Simulation summary

the Zn0.5Cd0.5Se/Cd0.3125Mg0.6875S0.4375Se0.5625 interface, coherently strained to (001)-oriented Zn0.625Cd0.375Se was studied in HSE06 with spin–orbit coupling, where its conduction-band offset (second layer minus the first layer) equals 0.495 eV, its valence-band offset (first layer minus the second layer) equals 0.728 eV, its computed band gap Eg of the first layer equals 1.74 eV and its computed band gap Eg of the second layer equals 2.97 eV.

Within HSE06 with spin–orbit coupling, the In0.5625Ga0.4375As/In0.3125Al0.6875As interface, coherently strained to (001)-oriented In0.375Al0.625As is found to have a conduction-band offset (second layer minus the first layer) of 0.813 eV, a valence-band offset (first layer minus the second layer) of 0.396 eV, a computed band gap Eg of the first layer of 0.625 eV and a computed band gap Eg of the second layer of 1.83 eV.

the GaAs0.9375Sb0.0625/In0.5Al0.4375Ga0.0625P interface, coherently strained to (001)-oriented Al0.0625Ga0.9375As was studied in HSE06 with spin–orbit coupling, where its conduction-band offset (second layer minus the first layer) equals 0.228 eV, its valence-band offset (first layer minus the second layer) equals 0.838 eV, its computed band gap Eg of the first layer equals 1.13 eV and its computed band gap Eg of the second layer equals 2.20 eV.

Within HSE06 with spin–orbit coupling, the In0.375Ga0.625As0.875Sb0.125/In0.0625Al0.625Ga0.3125As0.1875Sb0.8125 interface, coherently strained to (001)-oriented InP is found to have a conduction-band offset (second layer minus the first layer) of 0.888 eV, a valence-band offset (first layer minus the second layer) of -0.288 eV, a computed band gap Eg of the first layer of 0.502 eV and a computed band gap Eg of the second layer of 1.10 eV.

the Al0.4375Ga0.5625N/Al0.6875Ga0.3125N interface, coherently strained to (0001)-oriented AlN was studied in HSE06 with spin–orbit coupling, where its conduction-band offset (second layer minus the first layer) equals 0.346 eV, its computed band gap Eg of the first layer equals 4.26 eV and its computed band gap Eg of the second layer equals 4.80 eV.

Within HSE06 with spin–orbit coupling, the InAs0.5625P0.4375/In0.5Al0.5As interface, coherently strained to (001)-oriented InP is found to have a conduction-band offset (second layer minus the first layer) of 0.487 eV, a valence-band offset (first layer minus the second layer) of 0.176 eV, a computed band gap Eg of the first layer of 0.767 eV and a computed band gap Eg of the second layer of 1.43 eV.

When the interface of Si with Ge is measured, the conduction band offset is 0.26 eV (in size, capacitance-voltage) and the valence band offset is 0.228 eV (in size, 298 K, n-Ge on p-Si heterojunction, capacitance-voltage). the Ge/Si interface, coherently strained to (001)-oriented Si0.03125Ge0.96875 was studied in HSE06 with spin–orbit coupling, where its conduction-band offset (second layer minus the first layer) equals -0.764 eV, its valence-band offset (first layer minus the second layer) equals 0.539 eV, its computed band gap Eg of the first layer equals 0.714 eV and its computed band gap Eg of the second layer equals 0.489 eV.

Within HSE06 with spin–orbit coupling, the Zn0.3125Cd0.6875Se/MgS0.5Se0.5 interface, coherently strained to (001)-oriented InP is found to have a conduction-band offset (second layer minus the first layer) of 1.16 eV, a valence-band offset (first layer minus the second layer) of 1.07 eV, a computed band gap Eg of the first layer of 1.56 eV and a computed band gap Eg of the second layer of 3.79 eV.

the β-Al0.25Ga1.75O3/β-Al1.25Ga0.75O3 interface, coherently strained to (001)-oriented β-Al0.25Ga1.75O3 was studied in a dielectric-dependent hybrid with spin–orbit coupling, where its conduction-band offset (second layer minus the first layer) equals 0.935 eV, its computed band gap Eg of the first layer equals 5.30 eV and its computed band gap Eg of the second layer equals 6.41 eV.

Within HSE06 with spin–orbit coupling, Si0.90625Ge0.09375/Si0.25Ge0.75 on Si0.75Ge0.25(001) is found to have a conduction-band offset (second layer minus the first layer) of 0.355 eV, a valence-band offset (first layer minus the second layer) of -0.614 eV, a computed band gap Eg of the first layer of 0.986 eV and a computed band gap Eg of the second layer of 0.728 eV.

Within HSE06 with spin–orbit coupling, the GaAs0.625Sb0.375/In0.5Al0.3125Ga0.1875As interface, coherently strained to (001)-oriented In0.375Al0.625As is found to have a conduction-band offset (second layer minus the first layer) of -0.117 eV, a valence-band offset (first layer minus the second layer) of 0.508 eV, a computed band gap Eg of the first layer of 0.766 eV and a computed band gap Eg of the second layer of 1.16 eV.

Within HSE06 with spin–orbit coupling, the In0.25Ga0.75As0.6875Sb0.3125/GaAs0.4375Sb0.5625 interface, coherently strained to (001)-oriented InP is found to have a conduction-band offset (second layer minus the first layer) of 0.267 eV, a valence-band offset (first layer minus the second layer) of -0.124 eV, a computed band gap Eg of the first layer of 0.550 eV and a computed band gap Eg of the second layer of 0.693 eV.

the GaP0.3125Sb0.6875/Ge0.875Sn0.125 interface, coherently strained to (110)-oriented In0.25Ga0.75As was studied in HSE06 with spin–orbit coupling (remark: this method failed a lab check: barrier for electrons), where its conduction-band offset (second layer minus the first layer) equals -0.355 eV.

Within HSE06 with spin–orbit coupling, the Al0.9375Ga0.0625P0.6875Sb0.3125/GaAs0.1875P0.8125 interface, coherently strained to (110)-oriented AlAs0.0625P0.9375 is found to have a conduction-band offset (second layer minus the first layer) of 0.838 eV, a valence-band offset (first layer minus the second layer) of 0.424 eV, a computed band gap Eg of the first layer of 0.859 eV and a computed band gap Eg of the second layer of 2.12 eV.

the In0.375Ga0.625As0.375Sb0.625/In0.25Al0.75As0.125Sb0.875 interface, coherently strained to (001)-oriented GaSb was studied in HSE06 with spin–orbit coupling, where its conduction-band offset (second layer minus the first layer) equals 0.922 eV, its valence-band offset (first layer minus the second layer) equals 0.169 eV, its computed band gap Eg of the first layer equals 0.284 eV and its computed band gap Eg of the second layer equals 1.37 eV.

the In0.5625Al0.125Ga0.3125As/In0.875Al0.125P interface, coherently strained to (001)-oriented InP was studied in HSE06 with spin–orbit coupling, where its conduction-band offset (second layer minus the first layer) equals 0.400 eV, its valence-band offset (first layer minus the second layer) equals 0.402 eV, its computed band gap Eg of the first layer equals 0.771 eV and its computed band gap Eg of the second layer equals 1.57 eV.

the BaSnO3/BaZrO3 interface, coherently strained to (001)-oriented LaYO3 was studied in a dielectric-dependent hybrid with spin–orbit coupling (remark: this method failed a lab check: barrier for electrons), where its conduction-band offset (second layer minus the first layer) equals 2.72 eV.

the Ge/Si0.625Ge0.375 interface, coherently strained to (001)-oriented Si0.3125Ge0.6875 was studied in HSE06 with spin–orbit coupling, where its conduction-band offset (second layer minus the first layer) equals -0.404 eV, its valence-band offset (first layer minus the second layer) equals 0.510 eV, its computed band gap Eg of the first layer equals 0.699 eV and its computed band gap Eg of the second layer equals 0.805 eV.

Within a dielectric-dependent hybrid with spin–orbit coupling, the PbTiO3/CaSnO3 interface, coherently strained to (001)-oriented LaAl0.25Sc0.75O3 (remark: this method failed a lab check: barrier for electrons) is found to have a conduction-band offset (second layer minus the first layer) of 0.597 eV.

Within HSE06 with spin–orbit coupling, the In0.125Ga0.875As/In0.125Al0.875As0.6875P0.3125 interface, coherently strained to (001)-oriented In0.125Ga0.875As is found to have a conduction-band offset (second layer minus the first layer) of 0.268 eV, a valence-band offset (first layer minus the second layer) of 0.586 eV, a computed band gap Eg of the first layer of 1.05 eV and a computed band gap Eg of the second layer of 1.90 eV.

Within a dielectric-dependent hybrid with spin–orbit coupling, the CaZr0.5Ge0.5O3/Ba0.5Sr0.5TiO3 interface, coherently strained to (001)-oriented CaZr0.5Ge0.5O3 (remark: this method failed a lab check: barrier for electrons) is found to have a conduction-band offset (second layer minus the first layer) of -2.47 eV.

Experiment gives the interface of GaAs with Ge a conduction band offset of 0.15 eV (in size, single crystal, approximate, non-degenerate Ge on non-degenerate GaAs, from heterojunction electrical characteristics). Within HSE06 with spin–orbit coupling, GaAs/Ge on Ge(110) (remark: this method failed a lab check: barrier for electrons) is found to have a conduction-band offset (second layer minus the first layer) of -0.00792 eV.

Within HSE06 with spin–orbit coupling, the InAs0.9375Sb0.0625/In0.25Al0.75As0.5625Sb0.4375 interface, coherently strained to (001)-oriented InAs is found to have a conduction-band offset (second layer minus the first layer) of 1.13 eV, a valence-band offset (first layer minus the second layer) of 0.0259 eV, a computed band gap Eg of the first layer of 0.212 eV and a computed band gap Eg of the second layer of 1.36 eV.

Within HSE06 with spin–orbit coupling, the Hg0.0625Zn0.9375Te/MgSe0.75Te0.25 interface, coherently strained to (001)-oriented Zn0.5625Cd0.4375Te is found to have a conduction-band offset (second layer minus the first layer) of 0.0951 eV, a valence-band offset (first layer minus the second layer) of 1.09 eV, a computed band gap Eg of the first layer of 1.58 eV and a computed band gap Eg of the second layer of 2.76 eV.

the Hg0.625Cd0.375Te/Hg0.5625Mg0.4375Te interface, coherently strained to (001)-oriented CdTe was studied in HSE06 with spin–orbit coupling, where its conduction-band offset (second layer minus the first layer) equals 0.469 eV, its valence-band offset (first layer minus the second layer) equals 0.290 eV, its computed band gap Eg of the first layer equals 0.210 eV and its computed band gap Eg of the second layer equals 0.968 eV.

In0.5Ga0.5As/In0.0625Ga0.9375As0.5625Sb0.4375 on InP(001) was studied in HSE06 with spin–orbit coupling, where its conduction-band offset (second layer minus the first layer) equals 0.362 eV, its valence-band offset (first layer minus the second layer) equals -0.365 eV, its computed band gap Eg of the first layer equals 0.652 eV and its computed band gap Eg of the second layer equals 0.648 eV.

Within HSE06 with spin–orbit coupling, the In0.5625Ga0.4375As/In0.625Al0.1875Ga0.1875As interface, coherently strained to (001)-oriented InP is found to have a conduction-band offset (second layer minus the first layer) of 0.152 eV, a valence-band offset (first layer minus the second layer) of 0.103 eV, a computed band gap Eg of the first layer of 0.601 eV and a computed band gap Eg of the second layer of 0.856 eV.

Within HSE06 with spin–orbit coupling, the In0.4375Ga0.5625Sb/In0.0625Al0.9375As0.375Sb0.625 interface, coherently strained to (001)-oriented In0.125Al0.875Sb is found to have a conduction-band offset (second layer minus the first layer) of 0.401 eV, a valence-band offset (first layer minus the second layer) of 0.520 eV, a computed band gap Eg of the first layer of 0.279 eV and a computed band gap Eg of the second layer of 1.20 eV.

the Hg0.0625Zn0.9375Te/MgS interface, coherently strained to (110)-oriented Zn0.52Cd0.48Se was studied in HSE06 with spin–orbit coupling, where its conduction-band offset (second layer minus the first layer) equals -0.295 eV, its valence-band offset (first layer minus the second layer) equals 2.52 eV, its computed band gap Eg of the first layer equals 1.76 eV and its computed band gap Eg of the second layer equals 3.98 eV.

the NaTaO3/NaSbO3 interface, coherently strained to (001)-oriented SrTiO3 was studied in a dielectric-dependent hybrid with spin–orbit coupling (remark: this method failed a lab check: barrier for electrons), where its conduction-band offset (second layer minus the first layer) equals -1.51 eV.

Within HSE06 with spin–orbit coupling, the InAs/AlAs0.5Sb0.5 interface, coherently strained to (001)-oriented InAs is found to have a conduction-band offset (second layer minus the first layer) of 1.07 eV, a valence-band offset (first layer minus the second layer) of -0.0134 eV, a computed band gap Eg of the first layer of 0.300 eV and a computed band gap Eg of the second layer of 1.35 eV.

Within HSE06 with spin–orbit coupling, the ZnS0.5Te0.5/In0.625Al0.375P interface, coherently strained to (110)-oriented GaAs0.71P0.29 (remark: this method failed a lab check: barrier for electrons) is found to have a conduction-band offset (second layer minus the first layer) of -0.456 eV.